Computed values

r2SCAN+U gives K11LiMn4O16 [I-42m] (remark: has imaginary modes; without LO-TO splitting) a highest Γ-point phonon frequency of 864 cm^-1.